{"compound": "ordered PbSn0.5Ge0.5", "space_group": "P-4m2", "method": "DFT (LDA)", "N(E) within ~0.2 eV of EF [states/eV per atom]": 0.190, "mean Fermi velocity ⟨vF⟩ [10⁵ m/s]": 6.806, "Hill-averaged shear modulus GH [GPa]": 17.03, "Hill Young's modulus EH [GPa]": 44.96, "c11 [GPa]": 67.02, "c12 [GPa]": 24.28}